{"compound": "H7K3Si", "space_group": "#127", "method": "SevenNet-l3i5 (machine-learned potential)", "remark": "without LO-TO splitting", "highest zone-center phonon frequency [cm-1]": 1702}
{"compound": "C3H7PO2", "space_group": "#2", "system": "at 4 GPa", "method": "LDA", "remark": "doubtful", "mean electron effective mass [m_e]": 2.97}
{"compound": "ordered PbMg0.5Zn0.5Te2", "space_group": "#47", "method": "OFR2", "remark": "doubtful: it includes the strain energy of another functional's geometry", "formation energy [eV/atom]": -0.4}
{"compound": "Bi2CoFeO8", "space_group": "#65", "method": "optPBE-vdW", "remark": "doubtful: the result may owe much to the strain of another method's geometry", "largest spin moment on one atom [μB]": 1.806}
{"compound": "F3K3O3Te", "space_group": "#146", "method": "SOGGA11-X", "calculated smallest direct gap [eV]": 6.795}
{"compound": "AuC3ClF5N", "space_group": "#11", "method": "HSE06+D3", "calculated band gap [eV]": 4.5}
{"compound": "NiPt", "space_group": "#51", "system": "at 9 GPa", "method": "GGA-PBEsol", "volume [Å³/atom]": 12}
{"compound": "Pd4Ti3", "space_group": "#139", "method": "GAM", "formation energy [eV/atom]": -0.4}
{"compound": "Hf2Co3Ge", "space_group": "P63/mmc", "method": "GGA-PBEsol", "elastic constant C33 [GPa]": 366.5, "elastic constant C44 [GPa]": 54.34, "Poisson's ratio (Hill average)": 0.307, "longitudinal speed of sound in a polycrystal [km/s]": 5.110, "transverse speed of sound in a polycrystal [km/s]": 2.698, "elastic Debye temperature [K]": 376.7}
{"compound": "ordered BaHg2Si1.5Ge0.5O7", "space_group": "#6", "method": "r²SCAN", "formation energy [eV/atom]": -2.1}
{"compound": "NaC9H7O7", "space_group": "#2", "method": "GGA-PBEsol", "remark": "doubtful", "mean electron effective mass [m_e]": 6.84}
{"compound": "CCrFe2Sn", "space_group": "#123", "system": "-1% biaxial strain in the (001) plane", "method": "r²SCAN", "remark": "doubtful", "orbital moment of the most magnetic element [μB]": 0.006, "energy relative to the unstrained cell [meV/atom]": 2.798, "mean in-plane stress, positive in tension [GPa]": -4.160}
{"compound": "thiourea (CH4N2S) phase VI", "space_group": "Pnma", "method": "HSE06+D3", "volume [Å³/atom]": 11}
{"compound": "ordered Ge0.125Si0.875", "space_group": "#8", "method": "r²SCAN", "lattice constant a [Å]": 12.81, "lattice constant b [Å]": 3.866, "lattice constant c [Å]": 6.691, "density [g/cm³]": 2.739, "mean distance to the nearest neighbour [Å]": 2.357, "β of the conventional cell [°]": 100.0}
{"compound": "AlCu2Y", "space_group": "#225", "method": "WC", "volume [Å³/atom]": 16}
{"compound": "full-Heusler MnPd2Sn", "method": "PET-OMat-S (machine-learned potential)", "bulk modulus [GPa]": 121}
{"compound": "AlMg2O6Ta", "space_group": "#146", "system": "on the lattice of Mg2ScTaO6", "method": "TASK", "calculated band gap [eV]": 5.3}
{"compound": "ordered Hf1.5Ti0.5BiAs", "space_group": "#164", "system": "P-3m1 order with 0% unlike pairs", "method": "WC", "remark": "doubtful: it includes the strain energy of another functional's geometry", "energy relative to the P3m1 order [meV/atom]": 4.278}
{"compound": "FeLaO6Ru2", "space_group": "#146", "method": "GGA-PBEsol", "remark": "doubtful", "formation energy [eV/atom]": -1.6}
{"compound": "C14H12Cl6Si2", "space_group": "#2", "system": "at 0.5 GPa", "method": "DD-PBE0", "calculated band gap [eV]": 6.6}
{"compound": "V2PdAuS4", "space_group": "P312", "method": "CHGNet 0.3.0 (machine-learned potential)", "volume [Å³/atom]": 17}
{"compound": "Sr2Mg2ZnAu3Al4", "space_group": "Cm", "method": "GGA-PBEsol", "formation energy [eV/atom]": -0.5}
{"compound": "C3HfN3Zr5", "space_group": "#8", "system": "-3.6% biaxial strain in the (001) plane", "method": "PET-MAD-S 1.6 (machine-learned potential)", "volume [Å³/atom]": 12}
{"compound": "Pb2AlTaO6", "space_group": "P4/mmm", "system": "on the lattice of Pb2FeTaO6", "method": "GW (G₀W₀@HSE06)", "onset of strong absorption (10 per μm) [eV]": 4.843, "reflectance at 589 nm [%]": 16.25, "refractive index at 589 nm": 2.351, "extinction coefficient at 589 nm": 0.000, "refractive index at 193 nm": 3.225, "extinction coefficient at 193 nm": 1.875}